Relaxed structures from a DFT study of the etch step *Ga + *AsH2 + HCl(g) → *Ga-Cl + AsH3(g) (HCl turning AsH2 into AsH3, with its Cl going to Ga; once the site has reacted with 2 HCl) on bare In0.5Ga0.5As(110)

They can include metastable forms, forms that only their symmetry keeps from distorting, and reference structures, such as a clean host or a free molecule. Many lattices were held, and may come from another functional. Learned potentials proposed many of the starting structures, and made any amorphous part.

A slab (30 As, 2 Cl, 15 Ga, 2 H and 15 In atoms), relaxed in r2SCAN+rVV10 with the first 24 atoms held:
64
Lattice="10.1604 0 0 -0.0606 14.3474 0 0 0 25" pbc="T T F"
As 9.29 2.441 6
As 2.495 7.223 6.001
As 5.863 12.005 6.002
As 2.868 0.101 6.187
As 6.235 4.884 6.186
As 9.6 9.665 6.185
In 0.324 0.246 6.726
In 3.692 5.027 6.726
In 7.057 9.808 6.729
Ga 7.025 2.679 6.833
Ga 0.23 7.46 6.834
Ga 3.598 12.243 6.835
As 5.894 1.146 8.337
In 0.028 3.471 8.277
As 9.26 5.927 8.338
In 3.393 8.253 8.278
As 2.467 10.711 8.339
In 6.761 13.036 8.279
Ga 3.418 1.101 8.382
Ga 6.785 5.884 8.382
Ga -0.008 10.668 8.379
As 2.648 3.445 8.492
As 6.013 8.226 8.495
As 9.381 13.01 8.493
As 5.94 4.736 10.389
As 9.274 9.546 10.416
As 2.475 14.297 10.424
As 9.449 2.267 10.545
Ga 3.472 4.685 10.46
As 2.696 7.032 10.521
In 0.078 7.106 10.463
Ga 6.781 9.492 10.497
In 3.43 11.847 10.491
Ga 0.004 14.254 10.495
In 6.798 2.273 10.573
As 6.054 11.885 10.579
Ga 0.275 3.608 12.383
As 5.909 8.24 12.444
As 2.699 3.559 12.474
As 9.194 13.057 12.47
In 6.826 5.769 12.627
As 9.461 5.83 12.609
Ga 3.442 8.158 12.608
As 2.628 10.49 12.585
In 3.416 1.003 12.668
In -0.009 10.59 12.681
Ga 6.699 13.06 12.726
As 6.028 1.099 12.803
Ga 0.364 7.389 14.136
Ga 3.752 11.957 14.125
In 7.043 9.721 14.224
In 0.446 14.175 14.287
As 9.96 2.388 14.491
In 3.692 5.019 14.455
As 2.67 7.388 14.831
Ga 5.901 2.512 14.914
As 6.048 12.026 14.865
H 8.576 2.623 15.021
As 6.248 4.899 14.988
As 9.508 9.416 14.97
As 2.869 14.023 14.992
H 0.582 3.059 15.586
Cl 3.668 2.799 15.912
Cl 6.788 1.238 16.46

A slab (30 As, 3 Cl, 15 Ga, 3 H and 15 In atoms), relaxed in r2SCAN+rVV10 with the first 24 atoms held:
66
Lattice="10.1604 0 0 -0.0606 14.3474 0 0 0 25" pbc="T T F"
As 9.29 2.441 6
As 2.495 7.223 6.001
As 5.863 12.005 6.002
As 2.868 0.101 6.187
As 6.235 4.884 6.186
As 9.6 9.665 6.185
In 0.324 0.246 6.726
In 3.692 5.027 6.726
In 7.057 9.808 6.729
Ga 7.025 2.679 6.833
Ga 0.23 7.46 6.834
Ga 3.598 12.243 6.835
As 5.894 1.146 8.337
In 0.028 3.471 8.277
As 9.26 5.927 8.338
In 3.393 8.253 8.278
As 2.467 10.711 8.339
In 6.761 13.036 8.279
Ga 3.418 1.101 8.382
Ga 6.785 5.884 8.382
Ga -0.008 10.668 8.379
As 2.648 3.445 8.492
As 6.013 8.226 8.495
As 9.381 13.01 8.493
As 5.931 4.756 10.4
As 9.274 9.565 10.422
As 2.473 14.293 10.419
Ga 3.462 4.696 10.475
As 2.697 7.043 10.523
In 0.08 7.129 10.469
Ga 6.787 9.482 10.504
In 3.426 11.838 10.497
Ga 0.015 14.228 10.496
As 9.417 2.239 10.551
In 6.751 2.289 10.573
As 6.049 11.875 10.572
Ga 0.356 3.82 12.034
As 2.687 3.575 12.547
As 5.924 8.252 12.451
As 9.164 13.05 12.455
In 6.87 5.785 12.623
As 9.502 5.888 12.644
Ga 3.452 8.15 12.625
As 2.602 10.481 12.577
In 3.371 1.001 12.67
In -0.037 10.539 12.737
Ga 6.667 13.05 12.722
As 5.984 1.087 12.774
Ga 3.728 11.94 14.114
In 7.062 9.702 14.274
In 0.434 14.11 14.27
In 3.759 5.077 14.545
Ga 0.317 7.161 14.598
As 2.735 7.434 14.836
Ga 5.973 2.508 14.857
H 8.901 3.207 14.908
As 6.021 12.023 14.858
As 6.328 4.883 14.981
As 9.513 9.409 15.016
As 2.848 14.021 15.001
H 1.009 3.178 15.256
As 9.979 2.264 15.367
Cl 3.787 2.751 15.912
Cl 6.967 1.192 16.321
Cl 9.868 5.836 16.28
H 9.757 2.335 16.847

A slab (30 As, 3 Cl, 15 Ga, 3 H and 15 In atoms), relaxed in r2SCAN+rVV10 with the first 24 atoms held:
66
Lattice="10.1604 0 0 -0.0606 14.3474 0 0 0 25" pbc="T T F"
As 9.29 2.441 6
As 2.495 7.223 6.001
As 5.863 12.005 6.002
As 2.868 0.101 6.187
As 6.235 4.884 6.186
As 9.6 9.665 6.185
In 0.324 0.246 6.726
In 3.692 5.027 6.726
In 7.057 9.808 6.729
Ga 7.025 2.679 6.833
Ga 0.23 7.46 6.834
Ga 3.598 12.243 6.835
As 5.894 1.146 8.337
In 0.028 3.471 8.277
As 9.26 5.927 8.338
In 3.393 8.253 8.278
As 2.467 10.711 8.339
In 6.761 13.036 8.279
Ga 3.418 1.101 8.382
Ga 6.785 5.884 8.382
Ga -0.008 10.668 8.379
As 2.648 3.445 8.492
As 6.013 8.226 8.495
As 9.381 13.01 8.493
As 5.928 4.73 10.374
In 0.092 7.124 10.443
As 9.265 9.549 10.414
As 2.474 14.296 10.426
As 9.458 2.264 10.548
Ga 3.464 4.691 10.46
As 2.703 7.039 10.529
Ga 6.772 9.49 10.504
In 3.423 11.84 10.5
Ga 0.001 14.249 10.497
In 6.809 2.274 10.571
As 6.046 11.884 10.58
Ga 0.274 3.613 12.384
As 2.709 3.568 12.485
As 5.891 8.248 12.461
As 9.185 13.045 12.463
In 6.856 5.795 12.56
As 9.475 5.841 12.554
Ga 3.416 8.147 12.642
As 2.608 10.484 12.596
In 3.406 1.005 12.671
In -0.031 10.57 12.69
Ga 6.694 13.048 12.731
As 6.023 1.093 12.794
Ga 3.735 11.954 14.126
In 7.043 9.722 14.243
Ga 0.243 7.267 14.303
In 0.434 14.163 14.275
As 9.993 2.387 14.496
In 3.665 5.029 14.502
Ga 5.961 2.479 14.893
As 6.27 4.876 14.907
As 2.623 7.376 14.861
As 6.029 12.027 14.867
As 9.5 9.426 14.98
As 2.855 14.023 14.992
H 8.643 2.655 15.093
H 0.689 3.017 15.559
H 8.085 5.511 15.769
Cl 3.737 2.799 15.904
Cl 9.339 5.828 16.275
Cl 6.849 1.25 16.466

A slab (30 As, 3 Cl, 15 Ga, 3 H and 15 In atoms), relaxed in r2SCAN+rVV10 with the first 24 atoms held:
66
Lattice="10.1604 0 0 -0.0606 14.3474 0 0 0 25" pbc="T T F"
As 9.29 2.441 6
As 2.495 7.223 6.001
As 5.863 12.005 6.002
As 2.868 0.101 6.187
As 6.235 4.884 6.186
As 9.6 9.665 6.185
In 0.324 0.246 6.726
In 3.692 5.027 6.726
In 7.057 9.808 6.729
Ga 7.025 2.679 6.833
Ga 0.23 7.46 6.834
Ga 3.598 12.243 6.835
As 5.894 1.146 8.337
In 0.028 3.471 8.277
As 9.26 5.927 8.338
In 3.393 8.253 8.278
As 2.467 10.711 8.339
In 6.761 13.036 8.279
Ga 3.418 1.101 8.382
Ga 6.785 5.884 8.382
Ga -0.008 10.668 8.379
As 2.648 3.445 8.492
As 6.013 8.226 8.495
As 9.381 13.01 8.493
As 5.937 4.741 10.39
As 9.272 9.544 10.413
As 2.471 14.298 10.422
As 9.447 2.268 10.546
Ga 3.47 4.688 10.459
As 2.697 7.034 10.526
In 0.081 7.108 10.46
Ga 6.781 9.491 10.498
In 3.428 11.849 10.492
Ga -0.002 14.257 10.494
In 6.797 2.276 10.572
As 6.051 11.885 10.582
Ga 0.269 3.606 12.386
As 5.914 8.241 12.447
As 2.696 3.556 12.469
As 9.186 13.053 12.463
In 6.834 5.769 12.624
As 9.462 5.832 12.593
Ga 3.447 8.162 12.611
As 2.62 10.49 12.584
In 3.413 1 12.666
In -0.018 10.586 12.676
Ga 6.695 13.059 12.731
As 6.026 1.101 12.802
Ga 3.746 11.955 14.121
Ga 0.32 7.34 14.206
In 7.045 9.724 14.229
In 0.441 14.164 14.276
In 3.694 5.011 14.449
As 9.97 2.378 14.494
As 2.667 7.379 14.82
Ga 5.909 2.509 14.906
As 6.038 12.026 14.869
As 6.252 4.897 14.985
As 9.51 9.429 14.968
As 2.864 14.021 14.99
H 8.603 2.635 15.058
H 0.64 3.018 15.572
Cl 3.656 2.803 15.912
Cl 6.781 1.244 16.464
Cl 9.74 5.845 16.581
H 0.735 6.183 17.036

A slab (30 As, 3 Cl, 15 Ga, 3 H and 15 In atoms), relaxed in r2SCAN+rVV10 with the first 24 atoms held:
66
Lattice="10.1604 0 0 -0.0606 14.3474 0 0 0 25" pbc="T T F"
As 9.29 2.441 6
As 2.495 7.223 6.001
As 5.863 12.005 6.002
As 2.868 0.101 6.187
As 6.235 4.884 6.186
As 9.6 9.665 6.185
In 0.324 0.246 6.726
In 3.692 5.027 6.726
In 7.057 9.808 6.729
Ga 7.025 2.679 6.833
Ga 0.23 7.46 6.834
Ga 3.598 12.243 6.835
As 5.894 1.146 8.337
In 0.028 3.471 8.277
As 9.26 5.927 8.338
In 3.393 8.253 8.278
As 2.467 10.711 8.339
In 6.761 13.036 8.279
Ga 3.418 1.101 8.382
Ga 6.785 5.884 8.382
Ga -0.008 10.668 8.379
As 2.648 3.445 8.492
As 6.013 8.226 8.495
As 9.381 13.01 8.493
As 5.935 4.744 10.396
In 0.112 7.128 10.442
As 9.278 9.553 10.415
As 2.451 14.278 10.404
As 9.435 2.26 10.543
Ga 3.46 4.694 10.471
As 2.723 7.042 10.527
Ga 6.79 9.496 10.496
In 3.414 11.828 10.504
Ga -0.02 14.243 10.502
In 6.795 2.282 10.576
As 6.036 11.877 10.567
Ga 0.213 3.616 12.384
In 7.033 5.967 12.427
As 2.647 3.522 12.457
As 5.905 8.314 12.482
As 9.179 13.027 12.463
As 9.598 5.908 12.61
As 2.605 10.467 12.593
In 3.347 0.961 12.658
Ga 3.425 8.13 12.65
In -0.035 10.543 12.719
Ga 6.69 13.01 12.717
As 5.968 1.036 12.769
Ga 3.717 11.944 14.125
In 7.085 9.744 14.302
In 0.38 14.18 14.294
As 9.939 2.402 14.504
As 6.116 4.658 14.501
In 3.5 5 14.461
Ga 0.246 7.188 14.598
Ga 5.846 2.279 14.915
As 2.691 7.403 14.875
As 6.012 12.042 14.87
As 9.533 9.451 15.027
As 2.813 14.008 14.988
H 8.577 2.674 15.067
H 0.605 3.057 15.574
H 6.552 5.262 15.811
Cl 3.733 2.778 15.952
Cl 9.683 5.83 16.214
Cl 6.843 1.251 16.536

A slab (29 As, 3 Cl, 15 Ga and 15 In atoms), relaxed in r2SCAN+rVV10 with the first 24 atoms held:
62
Lattice="10.1604 0 0 -0.0606 14.3474 0 0 0 25" pbc="T T F"
As 9.29 2.441 6
As 2.495 7.223 6.001
As 5.863 12.005 6.002
As 2.868 0.101 6.187
As 6.235 4.884 6.186
As 9.6 9.665 6.185
In 0.324 0.246 6.726
In 3.692 5.027 6.726
In 7.057 9.808 6.729
Ga 7.025 2.679 6.833
Ga 0.23 7.46 6.834
Ga 3.598 12.243 6.835
As 5.894 1.146 8.337
In 0.028 3.471 8.277
As 9.26 5.927 8.338
In 3.393 8.253 8.278
As 2.467 10.711 8.339
In 6.761 13.036 8.279
Ga 3.418 1.101 8.382
Ga 6.785 5.884 8.382
Ga -0.008 10.668 8.379
As 2.648 3.445 8.492
As 6.013 8.226 8.495
As 9.381 13.01 8.493
As 5.934 4.746 10.391
As 9.272 9.531 10.419
As 2.485 14.309 10.436
As 9.442 2.251 10.52
Ga 3.463 4.692 10.47
As 2.692 7.041 10.525
In 0.074 7.078 10.487
Ga 6.777 9.498 10.496
In 3.428 11.852 10.492
Ga 0.013 14.25 10.479
In 6.791 2.283 10.565
As 6.051 11.893 10.578
Ga 0.304 3.556 12.338
As 5.905 8.258 12.443
As 9.166 13.067 12.439
As 2.711 3.571 12.504
In 6.834 5.789 12.618
As 9.471 5.77 12.633
Ga 3.436 8.161 12.619
As 2.613 10.505 12.592
In 3.451 1.038 12.672
In -0.022 10.591 12.679
Ga 6.676 13.092 12.719
As 6.05 1.133 12.798
Ga 3.701 12.012 14.124
Ga 0.358 7.364 14.151
In 7.021 9.757 14.224
In 0.46 14.239 14.165
Cl 9.846 2.349 14.292
In 3.737 4.998 14.508
As 2.671 7.373 14.834
Ga 6.099 2.562 14.905
As 6.008 12.07 14.86
As 6.302 4.96 14.991
As 9.49 9.408 14.961
As 2.837 14.105 15.006
Cl 3.855 2.761 15.927
Cl 7.093 1.276 16.355

A slab (29 As, 3 Cl, 15 Ga and 15 In atoms), relaxed in r2SCAN+rVV10 with the first 24 atoms held:
62
Lattice="10.1604 0 0 -0.0606 14.3474 0 0 0 25" pbc="T T F"
As 9.29 2.441 6
As 2.495 7.223 6.001
As 5.863 12.005 6.002
As 2.868 0.101 6.187
As 6.235 4.884 6.186
As 9.6 9.665 6.185
In 0.324 0.246 6.726
In 3.692 5.027 6.726
In 7.057 9.808 6.729
Ga 7.025 2.679 6.833
Ga 0.23 7.46 6.834
Ga 3.598 12.243 6.835
As 5.894 1.146 8.337
In 0.028 3.471 8.277
As 9.26 5.927 8.338
In 3.393 8.253 8.278
As 2.467 10.711 8.339
In 6.761 13.036 8.279
Ga 3.418 1.101 8.382
Ga 6.785 5.884 8.382
Ga -0.008 10.668 8.379
As 2.648 3.445 8.492
As 6.013 8.226 8.495
As 9.381 13.01 8.493
As 5.918 4.771 10.424
As 9.295 9.532 10.432
As 2.488 14.301 10.408
As 9.459 2.241 10.506
In 6.832 2.325 10.49
Ga 3.439 4.703 10.482
In 0.038 7.064 10.514
As 2.668 7.063 10.546
Ga 6.807 9.483 10.494
In 3.438 11.848 10.499
Ga 0.017 14.226 10.5
As 6.064 11.857 10.562
Ga 0.177 3.509 12.41
As 2.607 3.498 12.494
As 5.914 8.299 12.481
As 9.27 13.117 12.49
As 6.058 1.019 12.591
Ga 3.444 8.268 12.597
In 3.418 0.981 12.662
In 6.768 5.814 12.691
As 9.411 5.764 12.684
In -0.002 10.637 12.68
As 2.637 10.607 12.661
Ga 6.802 13.015 12.673
Ga 0.327 7.399 14.148
Ga 3.754 12.158 14.186
Cl 9.574 2.335 14.3
In 3.639 5.091 14.274
In 7.041 9.82 14.261
Ga 6.386 2.41 14.538
In 0.293 14.048 14.602
As 2.664 7.424 14.795
As 6.076 12.152 14.868
As 6.108 4.742 15.012
As 9.514 9.446 14.972
As 2.83 14.252 15.001
Cl 6.467 1.272 16.357
Cl 9.234 13.33 16.488

A slab (29 As, 3 Cl, 15 Ga and 15 In atoms), relaxed in r2SCAN+rVV10 with the first 24 atoms held:
62
Lattice="10.1604 0 0 -0.0606 14.3474 0 0 0 25" pbc="T T F"
As 9.29 2.441 6
As 2.495 7.223 6.001
As 5.863 12.005 6.002
As 2.868 0.101 6.187
As 6.235 4.884 6.186
As 9.6 9.665 6.185
In 0.324 0.246 6.726
In 3.692 5.027 6.726
In 7.057 9.808 6.729
Ga 7.025 2.679 6.833
Ga 0.23 7.46 6.834
Ga 3.598 12.243 6.835
As 5.894 1.146 8.337
In 0.028 3.471 8.277
As 9.26 5.927 8.338
In 3.393 8.253 8.278
As 2.467 10.711 8.339
In 6.761 13.036 8.279
Ga 3.418 1.101 8.382
Ga 6.785 5.884 8.382
Ga -0.008 10.668 8.379
As 2.648 3.445 8.492
As 6.013 8.226 8.495
As 9.381 13.01 8.493
As 5.926 4.789 10.441
As 9.295 9.539 10.428
As 2.485 14.307 10.425
In 6.827 2.346 10.48
As 9.457 2.251 10.514
Ga 3.45 4.718 10.48
In 0.042 7.074 10.511
As 2.67 7.071 10.539
Ga 6.813 9.445 10.511
In 3.424 11.846 10.501
As 6.052 11.829 10.549
Ga 0.009 14.243 10.481
Ga 0.188 3.613 12.356
As 9.204 13.02 12.43
As 2.618 3.568 12.518
As 5.908 8.267 12.486
As 6.067 1.022 12.594
In 3.443 1.073 12.636
Ga 3.435 8.225 12.624
As 2.614 10.579 12.643
In 6.824 5.792 12.728
As 9.452 5.843 12.68
In -0.027 10.52 12.743
Ga 6.72 12.998 12.655
Ga 3.725 12.106 14.159
In 0.447 14.247 14.157
Cl 9.666 2.33 14.276
In 7.043 9.747 14.292
In 3.668 5.135 14.354
Ga 6.462 2.394 14.551
Ga 0.25 7.142 14.599
As 2.695 7.464 14.815
As 6.043 12.107 14.843
As 9.497 9.417 15.025
As 2.84 14.244 15.005
As 6.147 4.704 15.058
Cl 6.883 1.155 16.275
Cl 9.829 5.812 16.267
